First-principles data

DFT-PBEsol gives Mo₂IrCu (Pmm2) an enthalpy of formation of -0.06 eV atom⁻¹.